Q: What does PBEsol on HSE06 geometries give for a defect pair of an interstitial Fe atom and a substitutional Al atom in silicon (charge +1, spin 2, about Cs symmetry, nucleus: Si with 3 Si at 2.35 to 2.36 Å, 1 Al at 2.46 Å and 1 Fe at 2.80 Å, 2.8 Å from the atom with the most spin) (remark: the isotropic part lacks core polarization)?
A: The isotropic ²⁹Si hyperfine coupling a is -9.37 MHz and the axial ²⁹Si hyperfine coupling b (A∥ = a + 2b) is -0.96 MHz.

Task: estimate the r²SCAN on HSE06 geometries result for a defect pair of an O vacancy and an O vacancy in low quartz (silica) (charge +1, spin 1/2, about C1 symmetry, nucleus: Si with 4 O at 1.58 to 1.81 Å, part of the defect, 4.85 Å from the atom with the most spin) (remark: this charge is never the stable one; the isotropic part lacks core polarization).
Answer: isotropic ²⁹Si hyperfine coupling a 0.09 MHz and axial ²⁹Si hyperfine coupling b (A∥ = a + 2b) -0.17 MHz